{"compound": "W3Se2S4", "space_group": "P3m1, trigonal", "method": "r2SCAN+rVV10", "energy offset between the first and second valence bands [eV]": 0.15}
{"compound": "Cm4Zr3TiO14", "space_group": "R-3m, rhombohedral", "method": "DFT (r2SCAN)", "ab-plane effective electron mass [m_0]": 1.5, "electron effective mass along the c axis [m_0]": 1.7}
{"compound": "intermetallic Y3PdPt8", "space_group": "R3m, rhombohedral", "method": "DFT (r2SCAN)", "bulk resistivity times mean free path along the axis where the product is largest [×10⁻¹⁶ Ω m²]": 15.1}
{"compound": "Ag3Cr3TiS8 (silver chromium titanium sulfide)", "space_group": "Cm, monoclinic", "method": "DFT (r2SCAN)", "E_form [eV atom⁻¹]": -0.88}
{"compound": "intermetallic Ti3Ru4Al", "space_group": "I4/mmm, tetragonal", "system": "99Ru Mössbauer spectrum", "method": "DFT (r2SCAN)", "ruthenium isomer shift referenced to metallic ruthenium [mm/s]": -0.10, "eQV_zz(Ru) [mm/s]": 0.21, "principal EFG component Vzz at the Ru site [×10²¹ V/m²]": 2.71, "asymmetry parameter of the electric field gradient at Ru": 0.20}
{"compound": "BaPd2Sn", "space_group": "Pmmn", "method": "DFT (r2SCAN)", "remark": "metallic, and in good metals electrons carry most of the heat", "bulk modulus divided by modulus of rigidity": 2.98, "longitudinal sound velocity vL [km s⁻¹]": 3.20, "speed of sound (transverse waves) [km s⁻¹]": 1.54, "average sound velocity [km s⁻¹]": 1.73, "ΘD [K]": 174, "theoretical minimum κL [W/m·K]": 0.40}
{"compound": "La2Ni4GaAs3 (lanthanum nickel gallium arsenide)", "space_group": "P-4m2, tetragonal", "method": "DFT (r2SCAN)", "calculated band gap [eV]": 0.00}
{"compound": "Bi5CuS8 (bismuth copper sulfide)", "space_group": "F-43m, cubic", "method": "r2SCAN+rVV10", "principal EFG component Vzz at the Cu site [×10²¹ V/m²]": 0.00}
{"compound": "CaNiPu2N4", "space_group": "Cmcm", "method": "DFT (r2SCAN)", "V/N [Å^3/atom]": 14.0}
{"compound": "intermetallic ScMgIn", "space_group": "P63/mmc, hexagonal", "method": "DFT (r2SCAN)", "interband imaginary permittivity ε″ at 3 eV": 17, "interband imaginary permittivity ε″ at 5 eV": 6.6}
{"compound": "Pd4SnSb (palladium tin antimonide)", "space_group": "Pnma, orthorhombic", "method": "DFT (r2SCAN)", "principal EFG component Vzz at the Sn site [×10²¹ V/m²]": 17.0, "asymmetry parameter of the electric field gradient at Sn": 0.33, "principal EFG component Vzz at the Sb site [×10²¹ V/m²]": 14.6, "asymmetry parameter of the electric field gradient at Sb": 0.65, "absolute value of eQV_zz/h at the antimony nucleus [MHz]": 192, "position of the highest-frequency peak in the antimony NQR spectrum [MHz]": 53.8}
{"compound": "CsRbSnTe3 (cesium rubidium tin telluride)", "space_group": "P-1, triclinic", "method": "r2SCAN+rVV10 shifted to the HSE06 gap", "calculated absorption onset relative to the band gap [eV]": 0.18, "direct absorption edge (α = 10 μm⁻¹) [eV]": 2.33, "absorption coefficient at 589 nm from direct transitions [per μm]": 6.6, "theoretical maximum power conversion efficiency of a 0.5 μm thick solar cell from direct absorption [%]": 21.3}